Ru3CuAl6 (space group C2), Fe on the Cu site (Fe_{Cu}), 1 in every 4 substituted / DFT (PBEsol) / D(E) averaged from about 0.4 eV below to about 0.4 eV above EF: 0.344 states/eV per atom
Ti5Sn4 (space group P63/mcm), neutral vacant Ti site (Va_{Ti}) (7-fold site), 36-atom simulation cell / HSE06 hybrid DFT / D(E) averaged from about 0.4 eV below to about 0.4 eV above EF: 0.573 states/eV per atom
Nb13Pd3 (space group Amm2), Hf substituting for Nb (site 5 of 7), 1 in 26 / DFT (PBEsol) / D(E) averaged from about 0.4 eV below to about 0.4 eV above EF: 0.900 states/eV per atom
ZrPtSe2Te2 (space group P3m1) / r²SCAN+rVV10 / D(E) averaged from about 0.4 eV below to about 0.4 eV above EF: 0.195 states/eV per atom
Hf3Rh3Ni2B (space group P-62m), neutral antisite B on the Ni sublattice (B_{Ni}), 27-atom simulation cell / SG4 / D(E) averaged from about 0.4 eV below to about 0.4 eV above EF: 0.417 states/eV per atom
ordered Ta0.875Nb0.125C (space group P2/m), neutral vacant C site (Va_{C}) (site 3 of 4), 32-atom simulation cell / DFT (PBEsol) / D(E) averaged from about 0.4 eV below to about 0.4 eV above EF: 0.328 states/eV per atom
ZrTa3Nb4 (space group P4/mmm), neutral vacant Zr site (Va_{Zr}), 32-atom simulation cell / DFT (PBEsol) / D(E) averaged from about 0.4 eV below to about 0.4 eV above EF: 1.269 states/eV per atom
MnPd14Ga (space group P4/mmm), neutral antisite Mn on the Pd sublattice (Mn_{Pd}) (site 3 of 5), 32-atom simulation cell / r²SCAN+rVV10 / D(E) averaged from about 0.4 eV below to about 0.4 eV above EF: 0.996 states/eV per atom / spin polarization near the Fermi level: -7.32 % / total magnetization of the cell: 17.21 Bohr magnetons / maximum local spin moment: 4.294 Bohr magnetons
Zr10Ga3Bi3 (space group P-62m), neutral Ga vacancy, 32-atom cell / r²SCAN+SOC / D(E) averaged from about 0.4 eV below to about 0.4 eV above EF: 0.707 states/eV per atom
YCo2Ga2 (space group Cmme), Ti on the Y site (Ti_{Y}), 1 in every 6 substituted / DFT (PBEsol) / D(E) averaged from about 0.4 eV below to about 0.4 eV above EF: 0.750 states/eV per atom
ZrTa2C3 (space group C2/c) / HISS+SOC / D(E) averaged from about 0.4 eV below to about 0.4 eV above EF: 0.220 states/eV per atom
Sr2RuGa6 (space group P-3), Zn on the Ga site (Zn_{Ga}), 1 in every 18 substituted / HSE06 hybrid DFT / D(E) averaged from about 0.4 eV below to about 0.4 eV above EF: 0.349 states/eV per atom